Calculated properties

## beta-Ga2O3, complex formed by Ca incorporated on the Ga sublattice and interstitial Ga, charge +1, spin 1/2, on the Ga site with 6 O at a mean 2.00 Å, about C1 symmetry, nucleus: Ga with 4 O at 1.82 to 2.12 Å and 1 Ga at 2.47 Å, part of the defect and with the most spin
r2SCAN on HSE06 geometries results
remark: this charge is never the stable one
⁶⁹Ga quadrupolar coupling constant CQ: -17.7 MHz
atomic spin population (Voronoi partitioning): 0.265 electrons

## wurtzite GaN (P63mc), Mn on Ga's site next to a vacancy of N, charge -1, spin 2, about C1 symmetry, nucleus: Ga with 3 N at 1.96 to 2.00 Å, 2.82 Å from the atom with the most spin
r2SCAN on HSE06 geometries results
remark: may be spin-contaminated; the sign means little, as η is near 1
⁶⁹Ga quadrupolar coupling constant CQ: -12.6 MHz

## 2H-AlN, complex formed by Ga incorporated on the Al sublattice and Y incorporated on the Al sublattice, charge +1, spin 1/2, about C1 symmetry, nucleus: Ga with 4 N at 1.90 to 1.97 Å, part of the defect, 1.97 Å from the atom with the most spin
HSE06 results
⁶⁹Ga quadrupolar coupling constant CQ: 27.1 MHz
nuclear quadrupole coupling asymmetry η: 0.37
atomic spin population (Voronoi partitioning): -0.008 electrons
site-projected net spin of s character (PAW sphere): -0.005 electrons
p-orbital spin population in the atom's PAW sphere: -0.009 electrons
d-projected spin magnetization within the atom's PAW sphere: 0.007 electrons